First-principles data

crystal & space group & system & method & result \\
\hline
InSb$_2$Se & R3m, No. 160 & antimony-121 Mössbauer spectra & r²SCAN+rVV10 & average Mössbauer isomer shift (IS) referenced to InSb -2.50 mm/s \\
TiNb$_2$Pd & F$\bar{4}$3m, No. 216 & - & DFT (r2SCAN) & spectral reflectance R(λ) at 450 nm 67 %; spectral reflectance R(λ) at 550 nm 76 %; spectral reflectance R(λ) at 633 nm 73 %; spectral reflectance R(λ) at 650 nm 71 % \\